Simulation summary

Within r2SCAN+rVV10, a short-circuited V(001)/PbZr0.5Ti0.5O3(001)/V(001) capacitor with a tetragonal P4mm film (16 cation planes thick, ending in (Zr,Ti)O2 below and PbO above, ordered alloy, bcc V strained to fit the film, single domain, polarized away from the top interface, at the interface that the polarization points toward) (remark: not checked against measurements; the electrode is strained by up to 5.3%; an interface reacted) is found to have an areal density of contacts between oxygen in the film and vanadium in the electrode of 12.6 per nm², a shortest contact distance between film O and electrode V atoms of 2.04 Å, a mean interfacial bond length between film O and electrode V of 2.05 Å, an areal density of contacts between titanium in the film and vanadium in the electrode of 15.7 per nm², a shortest contact distance between film Ti and electrode V atoms of 2.72 Å and a mean interfacial bond length between film Ti and electrode V of 2.85 Å.